First-principles data

RuCo₆Ni [P4/mmm]
functional: SevenNet-0 (machine-learned potential)
remark: without LO-TO splitting
top zone-centre optical mode: 226 cm^-1

FePd₂PtNi₄ [Pmmm]
functional: r2SCAN meta-GGA
density of states within about 0.4 eV of the Fermi energy: 0.911 states/eV per atom
spin polarisation near the Fermi level: -64.11 %
maximum atom-resolved spin moment: 3.317 μ_B

BaTa4O6 [P4/mmm]
functional: DFT-LDA
remark: doubtful: it includes the strain energy of another functional's geometry
ΔH_f: -2.82 eV/atom

WMoSe4 [P-6m2], P-6m2 order with 0% unlike pairs
functional: SevenNet-0+D3(BJ) (machine-learned potential)
mean atomic volume: 20.1 Å³ per atom

CuAu-ordered InGaP₂ [P4̄m2], ε_biax = -2.4% in the (001) plane
functional: mBJ
orientationally averaged effective hole mass (harmonic average): 0.279 m0

Pt₂BiSbAs₂ [P2₁]
functional: DFT (PBEsol)
calculated band-gap energy: 0.00 eV

SrPbTe2 [P4/mmm]
functional: DFT-LDA
calculated band-gap energy: 1.02 eV

NbCoNiCu [Pmmm]
functional: DFT (PBEsol)
mean atomic volume: 12.2 Å³ per atom

NaBiW2Se8 [C2/m]
functional: sX-LDA
calculated lowest direct bandgap: 0.300 eV

Cd5ZnS2Te4 [P3m1]
functional: r²SCANh
calculated band-gap energy: 1.13 eV

Mg₂Cd₂SSe₃ [P3m1]
functional: HSE12
calculated band-gap energy: 2.59 eV

Mg₂Y₂MnS₆ [C2/m]
functional: DFT (PBEsol)
remark: doubtful
orientationally averaged effective hole mass (harmonic average): 2.818 m0